DFT results

PBEsol+D3(BJ) predicts that the (11-20) surface of CdHgSeTe (P3m1) (4.5 Å film) has an ionization energy of 5.52 eV.

DFT-LDA predicts that a (110)-oriented surface of indium gallium phosphide (InGa2P3) (Cmc21, orthorhombic) (3.9 Å film) has an ionization energy of 5.87 eV.

DFT-LDA gives the (11-20) surface of MgZnO2 (P3m1) (8.2 Å film) an ionization energy of 5.99 eV.

DFT (PBEsol) predicts that a (11-20)-oriented surface of AlInPAs (R3m, rhombohedral) (4.1 Å film) has an ionization energy of 5.58 eV.

rev-vdW-DF2 gives a freestanding sheet of ZrSSe (P-3m1, trigonal) (1 layer) (remark: doubtful) an ionization energy of 6.02 eV.

HSE06@PBE predicts that a freestanding sheet of Sb2TeSe2 has an ionization energy of 5.21 eV.

DFT (PBE) gives a (001) surface slab of tin(IV) oxide (about 8 Å thick, with S for the outermost O) an ionization energy of 6.58 eV.

HSE06 hybrid DFT gives a (11-20)-oriented surface of strontium calcium fluoride (Sr2CaF6) (P-3m1, trigonal) (7.9 Å film) an ionization energy of 8.13 eV.

r2SCAN0 predicts that a (11-20)-oriented surface of indium gallium aluminum phosphide (In2GaAl2P5) (R3m, rhombohedral) (8.0 Å film) has an ionization energy of 6.43 eV.

DFT-LDA predicts that a sheet of GeSb2S2Te2 (R3m) (1 layer) (remark: doubtful) has an ionization energy of 6.30 eV.

r2SCAN meta-GGA predicts that the (100) surface of CsCNS (Pnma) (11.9 Å film) has an ionization energy of 5.77 eV.

HSE06@PBE gives a sheet of In2SeS (P3m1) (2 layers) an ionization energy of 6.16 eV.